Computed values

With r2SCAN+rVV10, we obtain for C6H16CoN10O8 (P-1) a maximum site-projected spin moment of 2.681 Bohr magnetons.
With rev-vdW-DF2, we obtain for VF4 (P2_1/c, #14) (↑↓↑↓ spin stacking of (001) planes) a maximum site-projected spin moment of 0.912 Bohr magnetons and an energy relative to the ferromagnetically initialized configuration of -11.39 meV per V atom.